At the RPBE//r2SCAN+rVV10 level, the reaction 1/2 S2(g) → S(surface) on S/Ge(100), coverage 1.6 S nm⁻², adsorbed on the clean p(2×2) buckled-dimer reconstruction (surface area of 1.28 nm² per cell) (remark: r2SCAN+rVV10 missed its lab check on metals; a rebuilt layer, which a real surface needn't reach) shows a mean energy of reaction for building up this coverage from zero of -1.46 eV and a mean energy of reaction for raising the coverage from 0.8 per nm² to this value of -1.82 eV.

At the HSE06//r2SCAN+rVV10 level, the reaction HBr(g) → HBr(surface, split or whole) on pristine GaAs(110) after adsorption of 2.2 HBr/nm² (surface area of 1.35 nm² per cell) (remark: r2SCAN+rVV10 missed its lab check on metals) shows a mean energy of reaction for building up this coverage from zero of -1.29 eV and a mean energy of reaction for raising the coverage from 0.7 per nm² to this value of -1.34 eV.